Simulation summary

## amorphous Al2O3 surface with an OH density of 7.2 nm⁻², reaction O-[C4H12NSi]* + MoO2(acac)2 → O-MoO(acac)2(O[C4H12NSi])* (MoO2(acac)2 = bis(acetylacetonato)dioxomolybdenum) at a full inhibitor layer of bis(dimethylamino)dimethylsilane (bound by SiMe2(NMe2)2 + H* → SiC4H12N* + C2H7N; 1.8 per nm²), 1.11 nm² cell, gas at 10 Pa
transition-state theory on optB88-vdW//r2SCAN+rVV10 results
remark: not checked against measurements; crowded by its periodic images; one patch of a glass that a learned potential made; the slab has a lower form; with estimated vibrations
log10 of the rate constant of the reaction from the adsorbed state in s⁻¹ (250 °C): -14.1

## bare iridium(111), MoCl5 adsorbed on a full inhibitor layer of aniline (bound by aniline → aniline*; 1.3 per nm²), less one molecule per cell,, 1.59 nm² cell
rev-vdW-DF2//r2SCAN+rVV10 results
remark: not checked against measurements
molecular adsorption energy (negative if bound): -3.68 eV

## TiN(111) + 1 ML O (next-layer N sites) + 1/3 ML H (on O), reaction O-H* + CoCp(CO)2 → O-Co(CO)2* + CpH (CoCp(CO)2 = dicarbonyl(cyclopentadienyl)cobalt), 0.93 nm² cell
rev-vdW-DF2//r2SCAN+rVV10 results
remark: not checked against measurements
reaction energy (from the separated reactants to the separated products): 1.10 eV

## bare tungsten(110), tetrakis(dimethylamido)hafnium adsorbed on a full inhibitor layer of tris(dimethylamino)(methyl)silane (bound by SiMe(NMe2)3 → SiC5H15N2* + C2H6N*; 1.3 per nm²), less one molecule per cell,, 1.48 nm² cell
transition-state theory on rev-vdW-DF2//r2SCAN+rVV10 results
remark: not checked against measurements; with estimated vibrations
Arrhenius activation energy of molecular desorption (250 °C): 1.73 eV
log10 of the rate constant of molecular desorption in s⁻¹ (150 °C): 3.0
log10 of the rate constant of molecular desorption in s⁻¹ (250 °C): 7.0
log10 of the rate constant of molecular desorption in s⁻¹ (350 °C): 9.7

## bare copper(111), (1-ethyl-1,4-cyclohexadiene)(ethylbenzene)ruthenium adsorbed on a full inhibitor layer of acetic acid (bound by AcOH → C2H3O2* + ½ H2; 6.7 per nm²), less one molecule per cell,, 1.48 nm² cell, gas at 10 Pa
transition-state theory on optB88-vdW//r2SCAN+rVV10 results
remark: not checked against measurements; with estimated vibrations
log10 of the equilibrium fractional coverage by the intact molecule, ignoring reactions (250 °C): -7.7

## amorphous HfO2 surface with an OH density of 6.7 nm⁻², reaction O-H* + HfCl4 → O-HfCl3* + HCl at a full inhibitor layer of benzotriazole (bound by benzotriazole + OH* → C6H4N3* + H2O; 4.2 per nm²), less one molecule per cell,, 1.19 nm² cell, gas at 10 Pa
transition-state theory on r2SCAN+rVV10 results
remark: not checked against measurements; an unconfirmed saddle; one patch of a glass that a learned potential made; with estimated vibrations
Arrhenius activation energy of the reaction from the adsorbed state (250 °C): 1.04 eV
log10 of the prefactor of the reaction from the adsorbed state in s⁻¹ (250 °C): 13.1
log10 of the rate constant of the reaction from the adsorbed state in s⁻¹ (250 °C): 3.1
log10 of the reaction probability per collision (250 °C): -5.1

## bare ruthenium(0001), reaction Hf(NMe2)4 → C8H23HfN4* + H* (by C-H scission; Hf(NMe2)4 = tetrakis(dimethylamido)hafnium) at a full inhibitor layer of (diethylamino)trimethylsilane (bound by SiMe3(NEt2) → SiC7H18N* + ½ H2; 1.9 per nm²), less one molecule per cell,, 1.57 nm² cell, gas at 10 Pa
transition-state theory on rev-vdW-DF2//r2SCAN+rVV10 results
remark: not checked against measurements; an unconfirmed saddle; with estimated vibrations
Arrhenius activation energy of the reaction from the adsorbed state (250 °C): 0.36 eV
log10 of the rate constant of the reaction from the adsorbed state in s⁻¹ (250 °C): 9.6
log10 of the reverse rate constant in s⁻¹ (250 °C): 4.8
log10 of the reaction probability per collision (250 °C): 0.0

## amorphous Si3N4 with 4.3 NH2 and 4.3 NH per nm², carrying the product of N-H* + Ru(acac)2(CO)2 → N-Ru(acac)(CO)2* + Hacac, H2 adsorbed, 2.33 nm² cell
HSE06-D3(BJ)//r2SCAN+rVV10 results
remark: not checked against measurements; one patch of a glass that a learned potential made; the precursor's own reaction is doubtful; the slab has a lower form
molecular adsorption energy (negative if bound): -0.45 eV

## clean C54-TiSi2(001) surface, reaction C5H7O2* + H2O → Hacac + OH* at a full inhibitor layer of acetylacetone (enol) (bound by Hacac → C5H7O2* + H*; 2.6 per nm²), 1.57 nm² cell
optB88-vdW//r2SCAN+rVV10 results
remark: r2SCAN+rVV10 missed its lab check on layers' densities and losses; the slab has a lower form
transition-state energy (relative to the separated reactants): 0.09 eV
reaction energy (from the separated reactants to the separated products): 1.56 eV

## clean NiAl(110), reaction Ru(tmm)(CO)3 → Ru(tmm)(CO)2* + CO* (Ru(tmm)(CO)3 = tricarbonyl(trimethylenemethane)ruthenium), 0.92 nm² cell
RPBE//r2SCAN+rVV10 results
remark: not checked against measurements
reaction energy (from the separated reactants to the adsorbed products, with the surface annealed): 0.03 eV

## AlN(0001), with NH2 on three in four of the top Al atoms and NH3 on the rest, carrying the product of RuCpEt(CO)2 → Ru(C5H5)Et(CO)* + CO, reaction Ru(C5H5)Et(CO)* + H2 → RuHEt(CO)* + CpH, 1.00 nm² cell
r2SCAN+rVV10 results
remark: not checked against measurements; the polar slab has an unscreened field; the precursor's own reaction is doubtful
activation barrier (from the adsorbed state): 0.91 eV
transition-state energy (relative to the separated reactants): 0.82 eV
reaction energy (from the separated reactants to the separated products): 1.21 eV

## Si(100) (2×1) reconstructed surface with every dimer atom capped by one Cl, reaction Cl* + Hf(MeCp)2Me(OMe) → Me* + Hf(MeCp)2Cl(OMe) (Hf(MeCp)2Me(OMe) = methoxo(methyl)bis(methylcyclopentadienyl)hafnium), 1.18 nm² cell, gas at 10 Pa
transition-state theory on optB88-vdW//r2SCAN+rVV10 results
remark: r2SCAN+rVV10 missed its lab check on sticking probabilities; a lower path may exist; the saddle covers only part of the step
Arrhenius activation energy of the reaction from the adsorbed state (250 °C): 0.66 eV
log10 of the rate constant of the reaction from the adsorbed state in s⁻¹ (250 °C): 5.5
log10 of the reverse rate constant in s⁻¹ (250 °C): -4.9
log10 of the reaction probability per collision (250 °C): -6.0

## methyl-functionalized amorphous SiO2 (model of SiOCH) with 2.8 Si-CH3/nm² and 1.4 OH/nm², reaction O-H* + NiCp2 → O-Ni(C5H5)* + CpH (NiCp2 = bis(cyclopentadienyl)nickel), 1.45 nm² cell
rev-vdW-DF2//r2SCAN+rVV10 results
remark: r2SCAN+rVV10 missed its lab check on barriers; one patch of a glass that a learned potential made; the slab may have a lower form
activation barrier (from the adsorbed state): 0.88 eV
transition-state energy (relative to the separated reactants): 0.33 eV

## bare molybdenum(110), MoCl5 adsorbed on a full inhibitor layer of iodoethane (bound by EtI → C2H5* + I*; 2.6 per nm²), 1.54 nm² cell
r2SCAN+rVV10 results
remark: the inhibitors move aside, over an unknown barrier
shortest distance from the molecule's Cl to the surface's Mo: 2.45 Å
shortest distance from the molecule's Mo to the surface's Mo: 2.67 Å
height of the precursor's Mo above the undisturbed layer's top heavy atom: -0.5 Å
net Bader charge of the adsorbed molecule: -1.79 e

## (0001) surface of wurtzite CoO bearing 5.7 bridging OH groups per square nanometre, representing cobalt native oxide, reaction Mo(C6H6)2 → Mo(C6H6)* + C6H6, 1.40 nm² cell
HSE06-D3(BJ)//r2SCAN+rVV10 results
remark: r2SCAN+rVV10 missed its lab check on barriers; a lower path may exist; a structure isn't fully relaxed
transition-state energy (relative to the separated reactants): 0.31 eV

## native Mo oxide modelled as amorphous MoO3 at an OH density of 4.1 nm⁻², after the reaction O-H* + MoOF4 → O-MoOF3* + HF, reaction MoOF3* + H2 → MoHOF2* + HF, 1.46 nm² cell
r2SCAN+rVV10 results
remark: not checked against measurements; one patch of a glass that a learned potential made; the precursor's own reaction is doubtful
reaction energy (from the separated reactants to the separated products): 1.20 eV

## pair of bare Mo(110) and, as its reference, amorphous HfO2 with 6.7 OH/nm², initial uptake of bis(ethylbenzene)molybdenum with no inhibitor, precursor at 10 Pa
transition-state theory on r2SCAN+rVV10 (no better than guessing on published processes) results
remark: this method missed its lab check on sticking probabilities; first steps on ideal surfaces, not a film's selectivity; one patch of a glass that a learned potential made; the limits are for a further step that takes 1 s or no time; this approach missed its lab check on selectivity; uptake on HfO2 may be too low; uptake on Mo(110) may be too high
lower limit of log10 of the uptake rate on Mo(110) over that on HfO2 (150 °C): 0.0
lower limit of log10 of the uptake rate on Mo(110) over that on HfO2 (250 °C): 8.1
lower limit of log10 of the uptake rate on Mo(110) over that on HfO2 (350 °C): 7.7
upper limit of log10 of the uptake rate on Mo(110) over that on HfO2 (150 °C): 9.5
upper limit of log10 of the uptake rate on Mo(110) over that on HfO2 (250 °C): 11.4
upper limit of log10 of the uptake rate on Mo(110) over that on HfO2 (350 °C): 12.3

## amorphous TiO2 at an OH density of 4.1 nm⁻², with the O-Ru(C5H5)* product of RuCp2 + O-H* → O-Ru(C5H5)* + CpH, reaction Ru(C5H5)* + H2 → RuH(C5H5)* + H* (with that H on an atom that held the fragment), 1.46 nm² cell
HSE06-D3(BJ)//r2SCAN+rVV10 results
remark: not checked against measurements; one patch of a glass that a learned potential made; the path runs on past a lower product
reaction energy (from the separated reactants to the adsorbed products): 0.20 eV

## bare WC(0001), ending in W, reaction MoO2Cl2 → MoO2Cl* + Cl* at a full inhibitor layer of (dimethylamino)trimethylsilane (bound by SiMe3(NMe2) → SiC4H12N* + CH3*; 1.1 per nm²), 0.88 nm² cell, gas at 10 Pa
transition-state theory on optB88-vdW//r2SCAN+rVV10 results
remark: not checked against measurements; an upper limit; with estimated vibrations
log10 of the net rate per site in s⁻¹, ignoring competing reactions (250 °C): 4.2
log10 of the net rate per site in s⁻¹, ignoring competing reactions (400 °C): 4.2
log10 of the net rate per site in s⁻¹, ignoring competing reactions (550 °C): 4.1